{"compound": "CaRh4In", "space_group": "F-43m", "method": "r²SCAN", "Ca-3d N(EF) per eV per Ca atom": 0.17, "Rh-4d N(EF) per eV per Rh atom": 0.93, "In-5s N(EF) per eV per In atom": 0.12, "In-5p N(EF) per eV per In atom": 0.088}
{"compound": "Y3Au4Ga4", "space_group": "Immm", "method": "r²SCAN", "Y-4d N(EF) per eV per Y atom": 0.60, "Au-5d N(EF) per eV per Au atom": 0.081, "Ga-4s N(EF) per eV per Ga atom": 0.053, "Ga-4p N(EF) per eV per Ga atom": 0.35}
{"compound": "VMoGaC", "space_group": "P63mc, hexagonal", "method": "r²SCAN", "V-3d N(EF) per eV per V atom": 0.91, "Mo-4d N(EF) per eV per Mo atom": 0.62, "Ga-4s N(EF) per eV per Ga atom": 0.020, "Ga-4p N(EF) per eV per Ga atom": 0.097, "C-2p N(EF) per eV per C atom": 0.046}
{"compound": "FeIr3Zn2", "space_group": "Cmmm", "method": "r²SCAN", "Fe-3d N(EF) per eV per Fe atom": 0.22, "Ir-5d N(EF) per eV per Ir atom": 0.38, "Zn-3d N(EF) per eV per Zn atom": 0.017}
{"compound": "Y2Pt4Ge3Si", "space_group": "P-4m2, tetragonal", "method": "r²SCAN", "Y-4d N(EF) per eV per Y atom": 0.67, "Pt-5d N(EF) per eV per Pt atom": 0.35, "Ge-4s N(EF) per eV per Ge atom": 0.037, "Ge-4p N(EF) per eV per Ge atom": 0.37, "Si-3p N(EF) per eV per Si atom": 0.23}
{"compound": "YPt3Cu2", "space_group": "P6/mmm", "method": "r²SCAN", "Y-4d N(EF) per eV per Y atom": 0.51, "Pt-5d N(EF) per eV per Pt atom": 0.39, "Cu-3d N(EF) per eV per Cu atom": 0.13}
{"compound": "Y2Co2In", "space_group": "C2/c, monoclinic", "method": "r²SCAN", "Y-4d N(EF) per eV per Y atom": 0.61, "Co-3d N(EF) per eV per Co atom": 0.92, "In-5s N(EF) per eV per In atom": 0.040, "In-5p N(EF) per eV per In atom": 0.62}
{"compound": "Hf2ZnGe4", "space_group": "Cmcm", "method": "r²SCAN", "Hf-5d N(EF) per eV per Hf atom": 0.31, "Zn-3d N(EF) per eV per Zn atom": 0.005, "Ge-4s N(EF) per eV per Ge atom": 0.035, "Ge-4p N(EF) per eV per Ge atom": 0.14}
{"compound": "YSc2Au4Si4", "space_group": "Immm, orthorhombic", "method": "r²SCAN", "Y-4d N(EF) per eV per Y atom": 0.53, "Sc-3d N(EF) per eV per Sc atom": 0.37, "Au-5d N(EF) per eV per Au atom": 0.067, "Si-3p N(EF) per eV per Si atom": 0.13}
{"compound": "Y4Mn7Ge6", "space_group": "Im-3m", "method": "r²SCAN", "Y-4d N(EF) per eV per Y atom": 0.50, "Mn-3d N(EF) per eV per Mn atom": 0.69, "Ge-4s N(EF) per eV per Ge atom": 0.032, "Ge-4p N(EF) per eV per Ge atom": 0.13}
{"compound": "Sc5MoN6", "space_group": "C2/m, monoclinic", "method": "r²SCAN", "Sc-3d N(EF) per eV per Sc atom": 0.045, "Mo-4d N(EF) per eV per Mo atom": 0.73, "N-2p N(EF) per eV per N atom": 0.080}
{"compound": "AuIn2Se", "space_group": "Cmc21, orthorhombic", "method": "r²SCAN+rVV10", "Au-5d N(EF) per eV per Au atom": 0.049, "In-5s N(EF) per eV per In atom": 0.066, "In-5p N(EF) per eV per In atom": 0.14, "Se-4p N(EF) per eV per Se atom": 0.066}